Computed values

Calculations on tetragonal Tl2TeCl4Br2 [I4/m] with GLLB-SC yield a hole effective mass m_h* harmonically averaged over directions of 1.859 m_0.
Calculations on monoclinic Ag2HgSiS3Se [Cm] with DFT (PBEsol) yield a hole effective mass m_h* harmonically averaged over directions of 0.917 m_0, a shear modulus (VRH average) of 16.70 GPa, a Hill-averaged Young's modulus of 45.73 GPa, a ν_H of 0.369 and a longitudinal sound velocity v_l (polycrystalline) of 3.747 km/s.
Calculations on orthorhombic Cd5S2Te3 [Imm2] with r2SCAN meta-GGA yield a hole effective mass m_h* harmonically averaged over directions of 0.438 m_0.
With DFT-LDA, we obtain for monoclinic Pb5SSe3Te [Cm] (remark: doubtful) a hole effective mass m_h* harmonically averaged over directions of 0.115 m_0.
With r2SCAN meta-GGA, we obtain for CaPtH4 [Immm] a hole effective mass m_h* harmonically averaged over directions of 0.743 m_0.
Calculations on monoclinic MgMnBi2S4Br2 [C2/m] with PBEsol+U (remark: not the ground state; doubtful) yield a hole effective mass m_h* harmonically averaged over directions of 0.938 m_0.
With DFT (PBEsol), we obtain for monoclinic Ca4H3F5 [Pm] (remark: doubtful) a hole effective mass m_h* harmonically averaged over directions of 2.676 m_0.
With r2SCAN meta-GGA, we obtain for a two-dimensional crystal of orthorhombic Sn3ZnO4 (tin zinc oxide) [Amm2] (N = 3 layers) a hole effective mass m_h* harmonically averaged over directions of 1.835 m_0.
With r2SCAN meta-GGA, we obtain for orthorhombic Mg4TeS3 [Amm2] a hole effective mass m_h* harmonically averaged over directions of 0.587 m_0.
Calculations on monoclinic MgZnGeSiO6 [Cc] with revTPSS (remark: doubtful) yield a hole effective mass m_h* harmonically averaged over directions of 3.611 m_0.
With HSE06 hybrid DFT, we obtain for rhombohedral MgCN2 [R-3m] a hole effective mass m_h* harmonically averaged over directions of 1.116 m_0.
Calculations on orthorhombic BaBF5 [Amm2] with HSE06 hybrid DFT (remark: doubtful) yield a hole effective mass m_h* harmonically averaged over directions of 3.716 m_0.
With rev-vdW-DF2, we obtain for a two-dimensional crystal of trigonal In2TeSe [P-3m1] (1L) a hole effective mass m_h* harmonically averaged over directions of 0.222 m_0.
Calculations on CuP2BiSe6 [R-3] with rev-vdW-DF2 yield a hole effective mass m_h* harmonically averaged over directions of 0.896 m_0.
Calculations on monoclinic Sn4Ge4Se5Te3 [Pm] with r2SCAN-L yield a hole effective mass m_h* harmonically averaged over directions of 0.387 m_0.
With MS-PBEl, we obtain for cubic KAg3ZrSe4 (potassium silver zirconium selenide) [P-43m] a hole effective mass m_h* harmonically averaged over directions of 0.725 m_0.
With r2SCAN+SOC, we obtain for orthorhombic CsCuS (cesium copper sulfide) [Cmcm] (remark: doubtful) a hole effective mass m_h* harmonically averaged over directions of 0.664 m_0.
Calculations on CsKS [P4/nmm] with DFT (PBEsol) yield a hole effective mass m_h* harmonically averaged over directions of 1.620 m_0, a shear modulus (VRH average) of 7.64 GPa, a Hill-averaged Young's modulus of 20.09 GPa, a C11 of 30.40 GPa and a C12 of 6.47 GPa.
With r2SCAN meta-GGA, we obtain for monoclinic GaAl2P2Sb [Cm] (remark: doubtful) a hole effective mass m_h* harmonically averaged over directions of 0.392 m_0.
Calculations on a sheet of In2Ga4Te5Se [Cm] (1 layer) with r2SCAN+D3(BJ)+SOC yield a hole effective mass m_h* harmonically averaged over directions of 0.324 m_0.
With DFT (PBEsol), we obtain for triclinic K2In2AsP [P-1] (remark: doubtful: it relaxed to a cell whose proportions differ from the given one's by over 8%) a hole effective mass m_h* harmonically averaged over directions of 0.833 m_0, a frequency of the highest optical mode at Γ in the computed cell of 259.3 1/cm and a KInP–KInAs mixing energy (C2/m endmembers as reference) of 1.103 meV/atom.
With DFT-LDA, we obtain for KGeF2Cl [P21/m] (remark: doubtful) a hole effective mass m_h* harmonically averaged over directions of 0.914 m_0.
With r2SCAN meta-GGA, we obtain for Hf2ZrS4Se2 [C2] a hole effective mass m_h* harmonically averaged over directions of 0.366 m_0.
With GFN1-xTB (tight binding), we obtain for tetragonal Ag4Cl2IBr [I-4] a hole effective mass m_h* harmonically averaged over directions of 1.261 m_0, a shear modulus (VRH average) of 6.21 GPa, a Hill-averaged Young's modulus of 17.69 GPa, a frequency of the highest optical mode at Γ in the computed cell of 204.7 1/cm, an Ag2ClBr–Ag2ClI mixing energy (I-42d endmembers as reference) of -0.711 meV/atom and a ν_H of 0.425.